First-principles data

| Formula | Case | Theory | Mean bond length from Ba to the ligand's OH [Å] | Average Ba–OH₂ bond length [Å] | Number of H-bonds donated by the solute to the outer waters | Hydrogen-bond number NHB (donor: outer waters, acceptor: solute) |
|---|---|---|---|---|---|---|
| aqueous-phase [Ba(H3SiO4)(H2O)8]+ | capped square antiprismatic, singlet, ligand bound by 1 OH, protonated at O ×2 and coordinated O; ligand, in any protonation state: silicate | B3LYP-D4/C-PCM with 12 explicit outer waters | 2.937 | 2.900 | 12 | 6 |